First-principles data

Compound, System, Functional, Remark, Result
(2×1)-reconstructed Si(100) surface with each dimer atom capped by a single F, "etch step (*Si)2(*SiF)SiF + HF(g) → (*Si)(*SiF)SiF2 + *SiH (HF breaking the Si-Si back bond; doped with As; As in place of a subsurface Si, two bonds from the site), computational cell spanning 1.18 nm² in the surface plane", rev-vdW-DF2//r2SCAN+rVV10, "r2SCAN+rVV10 missed its lab check on barriers; a state is metallic, and so sensitive to the k-mesh; for very heavy doping, and the dopant's effect is uncertain by about 0.1 eV", activation barrier (from the adsorbed state) 1.54 eV; transition-state energy (relative to the separated reactants) 1.17 eV; reverse barrier 1.78 eV
α-cristobalite SiO2(101) at a hydroxyl coverage of 4.9 nm⁻² (one OH per silanol Si), "reaction O-H* + SiH3(NiPr2) → O-SiH2(NiPr2)* + H2 (first ligand exchange), calculated in a cell of 1.63 square nanometers", HSE06-D3(BJ)//r2SCAN+rVV10 with a CCSD(T) cluster correction, r2SCAN+rVV10 missed its lab check on barriers, "activation barrier (from the adsorbed state) 1.77 eV; transition-state energy (relative to the separated reactants) 0.89 eV; reverse barrier (from the adsorbed products) 2.55 eV; overall barrier (largest rise from any state to a later one, desorption included) 1.77 eV"
β-Si3N4(0001) surface with 6.0 NH2/nm² and 6.0 NH/nm², "reaction N-H* + HfCp(NMe2)3 → N-Hf(C5H5)(NMe2)2* + HNMe2 (first ligand exchange), cell cross-section 1.50 nm² parallel to the surface", rev-vdW-DF2//r2SCAN+rVV10, r2SCAN+rVV10 missed its lab check on barriers, activation barrier (from the adsorbed state) 1.25 eV; transition-state energy (relative to the separated reactants) 0.50 eV; reverse barrier (from the adsorbed products) 0.24 eV
H-terminated Si0.5Ge0.5(100)-(2×1) with one H per dimer atom, "etch step (*Si)Ge(OH)3 + H2O(g) → *SiH + Ge(OH)4(g) (H2O breaking the last Ge-Si back bond; once the site has reacted with 2 H2O), initial d(Ge-O) = 1.78, 1.79, 1.80 Å and d(Ge-Si) = 2.39 Å at the reacting Ge, 2.39 Å bond broken, cell area 1.22 nm²", RPBE//r2SCAN+rVV10, r2SCAN+rVV10 missed its lab check on barriers; a higher saddle may lie on the way; one random arrangement of the alloy; the saddle covers only part of the step, activation barrier (from the adsorbed state) 1.84 eV; transition-state energy (relative to the separated reactants) 1.67 eV
amorphous Al2O3 with 7.2 OH/nm², "reaction AlMe3 → AlMe2* + Me* (AlMe3 = trimethylaluminium), cell footprint 1.11 nm²", r2SCAN+rVV10, this method missed its lab check on barriers; includes a surface proton's move; one patch of a glass that a learned potential made; other bonds change too; the slab has a lower form, activation barrier (from the adsorbed state) 0.60 eV
amorphous HfO2 with 6.7 OH/nm², "reaction EtOH → OEt* + H* (by O-H scission; EtOH = ethanol), cell footprint 1.19 nm²", optB88-vdW//r2SCAN+rVV10, r2SCAN+rVV10 missed its lab check on barriers; one patch of a glass that a learned potential made, activation barrier (from the adsorbed state) 0.60 eV; transition-state energy (relative to the separated reactants) -0.60 eV